orthorhombic RuPdNi2B2 (space group #42) (-2.4% biaxial strain in the (010) plane) was studied in WC (remark: doubtful: the average over energy may be far from the value at the Fermi level itself, and can even change the other way), where its D(E) averaged from about 0.2 eV below to about 0.2 eV above EF equals 0.435 states/eV per atom.
Within rev-vdW-DF2, orthorhombic Ni2CuTi5 (space group #44) is found to have a D(E) averaged from about 0.2 eV below to about 0.2 eV above EF of 1.544 states/eV per atom.
Within PBEsol, CaCuF6 (space group R-3) (remark: doubtful: the average over energy may be far from the value at the Fermi level itself, and can even change the other way) is found to have a D(E) averaged from about 0.2 eV below to about 0.2 eV above EF of 0.651 states/eV per atom.
hexagonal Mo4NiGaC2 (space group #187) (on the lattice of V4NiGaC2) was studied in r2SCAN, where its D(E) averaged from about 0.2 eV below to about 0.2 eV above EF equals 0.804 states/eV per atom.
tetragonal WAu8 (space group #139) was studied in r2SCAN, where its D(E) averaged from about 0.2 eV below to about 0.2 eV above EF equals 0.504 states/eV per atom.
hexagonal BaAuSn (space group #187) was studied in r2SCAN, where its D(E) averaged from about 0.2 eV below to about 0.2 eV above EF equals 0.451 states/eV per atom and its average vF equals 5.337 10⁵ m/s.
tetragonal CdRuNi2C (space group #123) was studied in r2SCAN, where its D(E) averaged from about 0.2 eV below to about 0.2 eV above EF equals 0.368 states/eV per atom.
trigonal NiCo4Pd (space group #156) was studied in SCAN+rVV10, where its D(E) averaged from about 0.2 eV below to about 0.2 eV above EF equals 0.685 states/eV per atom, its spin polarization near the Fermi level equals -58.66 % and its maximum local spin moment equals 1.954 μB.
hexagonal FePdS2 (space group #187) (at 8 GPa) was studied in r2SCAN, where its D(E) averaged from about 0.2 eV below to about 0.2 eV above EF equals 0.524 states/eV per atom.
Within N12, monoclinic VCo3Ni2 (space group #12) is found to have a D(E) averaged from about 0.2 eV below to about 0.2 eV above EF of 1.294 states/eV per atom, a spin polarization near the Fermi level of -34.97 % and a maximum local spin moment of 0.940 μB.
orthorhombic MnPt2Al (space group #65) was studied in rVV10 (remark: not the ground state), where its D(E) averaged from about 0.2 eV below to about 0.2 eV above EF equals 0.434 states/eV per atom, its average vF equals 4.520 10⁵ m/s, its spin polarization near the Fermi level equals -11.19 %, its maximum local spin moment equals 3.764 μB and its local orbital moment on the most magnetic species equals 0.057 μB.
monoclinic Hf3S4Te2 (space group #12) was studied in r2SCAN, where its D(E) averaged from about 0.2 eV below to about 0.2 eV above EF equals 0.102 states/eV per atom.
Within LDA (VWN), cubic GaPbBi2 (space group #225) (on the lattice of GaSnBi2) (remark: doubtful) is found to have a D(E) averaged from about 0.2 eV below to about 0.2 eV above EF of 0.656 states/eV per atom and an average vF of 9.420 10⁵ m/s.
Within LAK, rhombohedral RaCrF6 (space group #166) is found to have a D(E) averaged from about 0.2 eV below to about 0.2 eV above EF of 0.619 states/eV per atom, a spin polarization near the Fermi level of 100 % and a maximum local spin moment of 2.065 μB.
Within HSE06, anti-CdI2-type Ta2C is found to have a D(E) averaged from about 0.2 eV below to about 0.2 eV above EF of 0.191 states/eV per atom.
Within HSE06, tetragonal CaPt2As (space group #122) is found to have a D(E) averaged from about 0.2 eV below to about 0.2 eV above EF of 0.203 states/eV per atom.
monoclinic ordered Sn2.5Si0.5Pb2 (space group #8) was studied in TPSS, where its D(E) averaged from about 0.2 eV below to about 0.2 eV above EF equals 0.156 states/eV per atom.
Within LDA, hexagonal TaB2 (+1.2% uniaxial strain along [11-20]) is found to have a D(E) averaged from about 0.2 eV below to about 0.2 eV above EF of 0.330 states/eV per atom and an average vF of 8.725 10⁵ m/s.
Within PBEsol, orthorhombic NiAuIn (space group #74) (+1.6% uniaxial strain along [010]) is found to have a D(E) averaged from about 0.2 eV below to about 0.2 eV above EF of 0.455 states/eV per atom, an elastic strain energy of 0.884 meV per atom and a σ_uniaxial (tensile > 0) of 1.139 GPa.
rhombohedral Nb2VN3 (space group #155) (+2.4% uniaxial strain along [1-100]) was studied in WC, where its D(E) averaged from about 0.2 eV below to about 0.2 eV above EF equals 0.141 states/eV per atom.
Within LDA, rhombohedral TaMoCo3Cu (space group #160) is found to have a D(E) averaged from about 0.2 eV below to about 0.2 eV above EF of 1.405 states/eV per atom and a maximum local spin moment of 0.000 μB.
Within r2SCAN, tetragonal SrZn2InGe (space group #107) (on the lattice of SrMg2InGe) is found to have a D(E) averaged from about 0.2 eV below to about 0.2 eV above EF of 0.215 states/eV per atom.
rhombohedral IrO3 (space group #167) (-1% biaxial strain in the (11-20) plane) was studied in LDA, where its D(E) averaged from about 0.2 eV below to about 0.2 eV above EF equals 0.464 states/eV per atom.
Within LDA, cubic Ca2HfFeO6 (space group #225) is found to have a D(E) averaged from about 0.2 eV below to about 0.2 eV above EF of 0.333 states/eV per atom, a spin polarization near the Fermi level of -100 % and a maximum local spin moment of 1.623 μB.